revPBE gives orthorhombic Ta2NbGe6 (C222, orthorhombic) (remark: doubtful: it includes the strain energy of another functional's geometry) a formation energy of -0.2 eV/atom. PET-OMAD-S (machine-learned potential) predicts that a two-dimensional crystal of ReMoS4 has a formation energy of -0.7 eV/atom.